Computed values

When the tetragonal InGaP2 (100) [zincblende (110)]/orthorhombic MoO3 (100) interface is calculated with r2SCAN+rVV10 with HSE06 band edges, the valence band offset of InGaP2 with respect to MoO3 is 2.77 eV and the conduction band offset of InGaP2 with respect to MoO3 is 1.34 eV.

When the cubic Si (100)/cubic HfO2 (110) interface is calculated with r2SCAN+rVV10 with HSE06 band edges, the valence band offset of Si with respect to HfO2 is 3.46 eV and the conduction band offset of Si with respect to HfO2 is -0.860 eV. In the lab, the interface of Si with HfO2 shows a valence band offset of 3 eV (Si's edge is the higher, ultrathin film on Si, angle-resolved photoelectron spectroscopy) and a conduction band offset of 1.91 eV (HfO2's edge is the higher, film, on Si(100), from measured gap and valence offset with Si gap 1.12 eV, XPS).